With r2SCAN+rVV10, we obtain for polar o-Hf0.5Zr0.5O2 co-doped on the cation sublattice with Ga (3.12%) and P (3.12%) (stress-free, one quasi-random Hf15Zr15GaPO64 cell) an average effective coordination number of P of 4.0, a mean interatomic distance from P to its bonded neighbors of 1.567 Å, an average effective coordination number of O of 3.1 and a mean interatomic distance from O to its bonded neighbors of 2.087 Å.